Simulation summary

orthorhombic Cu$_{3}$W (#71); TM; ΔE$_{f}$: 0.45 eV/atom
tetragonal Ni$_{2}$RuSi$_{5}$Ti$_{2}$ (#123); DFT-PBEsol; average volume per atom: 12.6 Å³/atom
hexagonal Cl$_{2}$HY (#194); LDA (VWN); calculated minimum direct energy gap: 3.858 eV
trigonal Ag$_{7}$Cu$_{2}$ (#162), under 3 GPa pressure; DFT-PBEsol; average volume per atom: 15.2 Å³/atom
tetragonal CSe$_{2}$ (#136), under 1.5 GPa pressure; rVV10 (remark: doubtful); directional harmonic mean hole mass ⟨1/m$_{h}$*⟩⁻¹: 0.620 m₀
rhombohedral Ag$_{5}$Ti$_{2}$ (#166); MACE-MPA-0 (machine-learned potential); softest optical mode frequency at q = 0 (negative if unstable): 30.23 cm⁻¹
trigonal O$_{6}$Se$_{2}$Zr (#164); HSE06+D3 (remark: doubtful: it relaxed to a cell whose proportions differ from the given one's by over 8%); calculated minimum direct energy gap: 5.612 eV; directional harmonic mean hole mass ⟨1/m$_{h}$*⟩⁻¹: 2.012 m₀
hexagonal Al$_{4}$Ti$_{5}$ (#193); PBEsol+DMFT; largest long-lived d-shell local moment in the paramagnetic state: 0.256 μ_B; largest equal-time local magnetic moment of any d shell: 1.686 μ_B; mass enhancement m*/m: 1.227